formula & symmetry & system & experimental value & theory & theoretical E$_g$ [eV] \\
\hline
monoclinic MnFeCo$_2$Pd$_6$ & P2$_1$/m, no. 11 & - & - & HISS & 0.00 \\
SrCa3Cu4 & P3m1 & - & - & DFT (PBEsol) & 0.00 \\
monoclinic In$_3$GaAl$_2$Sb$_6$ & Pm, no. 6 & - & - & DFT-LDA & 0.00 \\
monoclinic C$_2$HgN$_2$Se$_2$ & C2/m, no. 12 & at 2 GPa & - & HSE06+D3 & 2.82 \\
trigonal Cs$_2$NiTeO$_6$ & P$\bar{3}$m1, no. 164 & on the lattice of Cs2PdTeO6 & - & DFT (PBEsol) & 1.09 \\
cubic Ne & Fm$\bar{3}$m, no. 225 & at 4 GPa & Ne (solid) at ambient pressure: band gap = 21.58 eV (from exciton series limit, J=3/2) & r2SCAN+D3(BJ) & 14.00 \\
rhombohedral Mg$_2$Cd$_3$Se$_3$Te$_2$ & R3m, no. 160 & -1.5% biaxial strain in the (10-10) plane & - & DFT (r2SCAN) & 0.81 \\
VNbO5 & P4/nmm & - & - & HSE06+D3(BJ) & 2.79 \\
Ta5W3 & R32 & - & - & OFR2 & 0.00 \\
Cu2TiTe3 & P21/m & on the lattice of Cu2ZrTe3 & - & HSE12s & 0.75 \\
1T-TaS$_2$ & P$\bar{3}$m1, no. 164 & - & - & HSEsol & 0.00 \\
triclinic C$_{16}$H$_4$Cl$_4$N$_4$ & P$\bar{1}$, no. 2 & - & - & rVV10 & 1.55 \\
orthorhombic Ba$_6$HfSn$_3$O$_{14}$ & Amm2, no. 38 & - & - & hybrid DFT (HSE06) & 4.37 \\
trigonal Mg$_3$Pd$_4$Ga$_2$ & P$\bar{3}$m1, no. 164 & - & - & hybrid DFT (HSE06) & 0.00 \\
FeNi6Ge & P4/mmm & +0.8% uniaxial strain along [001] & - & DFT (PBEsol) & 0.00 \\
tetragonal ScHfAs & P4/nmm, no. 129 & on the lattice of ScHfSb & - & hybrid DFT (HSE06) & 0.00 \\